Calculated properties

orthorhombic LiB6C (space group Amm2), neutral B monovacancy (V_B) (site 2 of 5), 64-atom host supercell | DD-RSH-CAM | theoretical largest gap near EF 1.064 eV | theoretical electronic gap between occupied and empty levels 1.064 eV | total magnetic moment per cell 1 Bohr magnetons | largest atomic spin magnetic moment 0.424 Bohr magnetons
high-temperature barium metasilicate, Se atom occupying an O lattice site (Se_O) (site 2 of 3), sublattice concentration 1/24 | HSE06 | theoretical largest gap near EF 5.266 eV | theoretical electronic gap between occupied and empty levels 5.266 eV